Simulation summary

## substitutional Al on W sites at the WSi<sub>2</sub>(110)/TiN(111) interface (tetragonal WSi<sub>2</sub>, Ti-terminated TiN), A = 0.71 nm² per solute, coincidence lattice of 4:9 surface meshes, azimuthal rotation 0.2°, TiN strained by 1.2% and 0.4%
PBEsol results
remark: not checked against measurements; an idealized interface, with no sites tried inside the TiN
minimum segregation energy over all sites, relative to a substitutional site in bulk WSi<sub>2</sub> (negative if bound): -2.15 eV

## Co substituting for W at the coincidence interface of tetragonal WSi2(110) with Si-terminated 3C-SiC(111), substituting on the most compressed W site, one solute atom per 0.71 nm², matched at 4:9 surface cells, rotated by 0.2°, SiC strained by -1.7% and -2.5%
r²SCAN results
remark: not checked against measurements; an idealized interface, with no sites tried inside the SiC
ΔE<sub>seg</sub> from a substitutional site in bulk WSi<sub>2</sub> (negative = attractive): -1.90 eV